Simulation summary

When sodium bismuth aluminum telluride (NaBi12AlTe21) in #143 is calculated with r²SCAN+rVV10, the volume is 34.9 Å³ per atom.
We ran DFT-r2SCAN on barium titanium nitride (Ba3Ti14N21) in #146 and found that its volume is 13.0 Å³ per atom.
When MgTi3N4 in Cmmm is calculated with DFT-r2SCAN, the volume is 9.5 Å³ per atom.
When calcium hafnium oxide (Ca2Hf3O8) in #2 is calculated with DFT-HSE06, the volume is 13.3 Å³ per atom.
We ran DFT-r2SCAN on intermetallic Ru3Ga2Al2 in #139 and found that its volume is 13.6 Å³ per atom.
We ran DFT-r2SCAN on copper ruthenium oxide (Cu3Ru4O12) in #204 and found that its volume is 10.4 Å³ per atom.
When gallium aluminum selenide (GaAlSe3) in #36 is calculated with r²SCAN+rVV10, the volume is 22.9 Å³ per atom.
When gallium aluminum nitride (GaAl2N3) in #36 is calculated with r²SCAN+rVV10, the volume is 10.7 Å³ per atom.